Simulation summary

Compound, Space group, System, Functional, Result
orthorhombic perovskite YInO3, -, "(001) biaxial strain, ε_∥ = +3%, ε_⊥ = 0", DSH+SOC, calculated smallest valence-to-conduction band gap at the same k-point 4.906 eV
BaAlGaPo4, I222, -, r²SCAN+rVV10, formation enthalpy -0.73 eV/atom
PdIr7Si4, I-42m, -, HSE12, density of states within about 0.4 eV of the Fermi energy 0.373 states/eV per atom
MnCN2, R-3m, -, hybrid DFT (HSE06), formation enthalpy -0.29 eV/atom